the gas-phase reaction Si(NCO)4⁻ → Si(NCO)3 + NCO⁻ was studied in ωB97M-V//ωB97X-D3(BJ) (remark: not checked against measurements), where its energy of dissociation at 0 K equals 2.39 eV.

Within ωB97M-V//ωB97X-D3(BJ), the gas-phase dissociation TeCl3⁻ → TeCl2⁻ + Cl (remark: not checked against measurements) is found to have an energy of dissociation at 0 K of 2.66 eV.

the gas-phase dissociation RhCp(SMe2)⁺ → RhCp + Me2S⁺ was studied in ωB97M-V//ωB97X-D3(BJ) (remark: not checked against measurements), where its energy of dissociation at 0 K equals 4.00 eV.

Within ωB97M-V//ωB97X-D3(BJ), the gas-phase fragmentation [FeOBr2]⁺ (rearranged structure) → [FeBr2]⁺ + O (remark: not checked against measurements; the double hybrid and the other functionals disagree) is found to have an energy of dissociation at 0 K of 2.52 eV.